DFT results

- In₄Te₂SeS (P3m1), biaxially strained by -1.5% in the (0001) plane: PBE+D3(BJ) atomic volume 30.5 Å³/atom